r2SCAN on HSE06 geometries predicts that potassium at an interstitial site next to substitutional aluminum on the silicon site (K_i–Al_Si) in alpha-quartz SiO2 (charge +1, spin 1/2, about C1 symmetry, nucleus: O with 1 Si at 1.67 Å and 1 Al at 1.79 Å, with the most spin) (remark: HSE06, which gave the structure, may spread the hole too far; in a test radical the isotropic part was over 25% off the all-electron value) has a ¹⁷O A_iso of -67.8 MHz and an anisotropic ¹⁷O hyperfine coupling constant b (A∥ = a + 2b) of -80.9 MHz.
r2SCAN with HSE06 band edges gives substitutional indium on the carbon site (In_C) in Si2CN4 in #41 (Δμ_In = -0.23 eV, Δμ_C = 0 eV, relative to the elemental phases) (remark: the host itself is unstable; the chemical potentials are unsure; not converged with the cell's size; an unsure finite-size correction; not checked against measurements) a ΔE_f(q = +3) with the Fermi energy at the VBM of 3.26 eV, a ΔE_f(q = -3) with the Fermi energy at the VBM of 16.05 eV and a ΔE_f(q = -4) with the Fermi energy at the VBM of 22.46 eV.
transition-state theory with Eckart tunneling on ωB97M-V//ωB97X-D3(BJ) gives the gas-phase oxidative addition Ir(acac)(cod) + CH4 → IrH(acac)(CH3)(cod) (acac: acetylacetonate, cod: 1,5-cyclooctadiene) (remark: this method missed its lab check on rates; may be far slower at low pressure) a common logarithm of the limiting high-pressure reaction probability per collision at 100 °C of -21.7, a common logarithm of the limiting high-pressure reaction probability per collision at 200 °C of -18.0, a common logarithm of the limiting high-pressure reaction probability per collision at 300 °C of -15.5 and a common logarithm of the limiting high-pressure reaction probability per collision at 400 °C of -13.7.
r2SCAN meta-GGA predicts that α-Ga2O3 (R-3c) with Ce on 3.12% of the Ga sites (1.3×10²¹ cm⁻³) (periodic array of neutral dopants, at the undoped r2SCAN lattice, no spin-orbit coupling) (remark: not checked against measurements; dopant states pin the Fermi level, so the carrier count is an estimate; the valence band edge is ill-defined) has a mean energy of the third-lowest majority-spin Ce f level in the conduction band (above the valence band edge) of 5.89 eV, a bottom of the third-lowest majority-spin Ce f level in the conduction band (above the valence band edge) of 5.84 eV, a top of the third-lowest majority-spin Ce f level in the conduction band (above the valence band edge) of 5.97 eV, a filling of the third-lowest majority-spin Ce f level in the conduction band of 0.0 % and a share on Ce of the third-lowest majority-spin Ce f level in the conduction band of 89 %.
GGA-PBEsol gives In solute substituting for Ta at the edge dislocation with Burgers vector 1/2⟨111⟩ in Ta in #229 (1/2⟨111⟩(110) slip system, dislocation line along ⟨112⟩, one defect every 8.0 Å along the dislocation) a nearest-neighbor distance of In in the bulk of 2.92 Å and a q_Löwdin(In), bulk of -0.75 e.
r2SCAN meta-GGA gives an O atom (bonded to 2 In and 1 Zn; 1.81 Å from the defect) at interstitial H (charge +1; as a hydroxyl; nearest metals In at 2.6 Å, In at 2.7 Å, In at 2.8 Å, Zn at 3.0 Å and In at 3.1 Å) in amorphous ternary oxide containing indium and zinc in a mole ratio of 1 to 1 (remark: not checked against measurements; a learned potential made the glass; without the cell's charged background, about 0.2 eV higher per unit of positive charge; with the core hole its sign may differ) an initial-state O 1s core-level shift (CLS) from the mean O binding energy in the defect-free film of -0.04 eV and an O 1s BE shift (initial state only, same atom, defective minus pristine) of 0.31 eV.
ωB97M-V with measured sublimation enthalpies and rev-vdW-DF2's formation energy of the solid gives the reaction Mo(N(CH3)2)4(g) + 2 SiH4(g) → MoSi2(s) + 4 HN(CH3)2(g) + 2 H2(g) (remark: this method missed its lab check) an enthalpy of reaction at 298 K of -4.16 eV.
optB88-vdW on rev-vdW-DF2 geometries predicts that an ordered monolayer of the carboxylic acid C9H18O2 (R-COOH → RCOO* + ½ H2, R = octyl) on bare Ni(111) (5.5 molecules per nm², 2 per cell) (remark: not checked against measurements) has an energy change per molecule on reaction of the gas with the uncoated surface (negative if energy is released) of -1.80 eV.
r2SCAN+rVV10 gives an N atom (in C2H6NZr; bonded to 2 C and Zr) of the adsorbed product of the step O-H* + (O)2Zr(NMe2)2* → (O)3Zr(NMe2)* + HNMe2 (earlier: Zr(NMe2)4 binds at O-H and loses NMe2 as HNMe2, then the grafted group loses NMe2 as HNMe2 to another O-H) on ZrO2(-111) (monoclinic, hydroxylated, bridging OH at 4.5 nm⁻²) (surface concentration Γ = 0.75 nm⁻²) (remark: the product may have lower forms) a minimum N–C bond length of 1.44 Å, a maximum N–C bond length of 1.45 Å, a d(N–Zr) of 2.05 Å and a perpendicular height above the outermost heavy atom of the adsorbate-free substrate of 2.8 Å.
RPBE//rev-vdW-DF2 predicts that the reaction SiH2Cl2* → SiH2Cl* + Cl* on Si-terminated C54-TiSi2(111) precovered with 3.9 (Cp) per nm² (1.82 nm² of surface per periodic cell) (remark: the layer has a lower arrangement that the search missed; the barrier may be too high, as the path starts above the reactants' lowest state; only an estimate, as no saddle converged; further bonds break past the saddle) has an E_TS − E(gas-phase reactant) of 1.64 eV.
PBEsol ΔSCF on r2SCAN+rVV10 geometries predicts that a C atom (bonded to 3 H and C; one of 4 alike) of intact adsorbed Hf(NEtMe)4 on hydroxylated m-HfO2(-111) surface with terminal OH, bridging OH and H2O coverages of 2.3, 2.3 and 2.3 nm⁻² (surface concentration Γ = 0.76 nm⁻²) (remark: not checked against measurements; at best metastable, as a reacted form is lower; a bond of the surface opens) has a C 1s binding energy shift relative to C bonded to 3 H and one C in gas-phase Hf(NEtMe)4 of -0.50 eV.
RPBE on r2SCAN+rVV10 geometries gives a shorted metal-ferroelectric-metal structure of Pca2_1 Hf0.5Zr0.5O2(001) with O-terminated IrO2(100) as top and bottom electrodes (8 cation planes thick, ordered alloy, rutile IrO2 strained to fit the film, abrupt single-domain model, polarization counted from cubic fluorite, with 1/2 O added and 1/2 H added for each outermost cation at its top interface, at the bottom electrode) (remark: the same calculation in r2SCAN+rVV10 missed its lab check; sensitive to spin; includes any change in the interface's bonding) a Φ_n(P away from electrode) − Φ_n(P toward electrode) of 1.83 eV.